Simulation summary

Formula	System	Theory	Remark	Contribution of the assigned motion to the band [%]
a-SiO2 surface at a coverage of 4.1 OH/nm²	band of the bend of OH bonded to Si (mixed with the Si-O stretch of OH bonded to Si; motion of the slab's own bonds; one mode per cell) at the reacting site after the step O-H* + SiH2I2 → O-SiH2I* + HI, in-plane cell area of 1.5 nm²	r2SCAN+rVV10	one small patch, and a learned potential made the glass; the product may have lower forms	41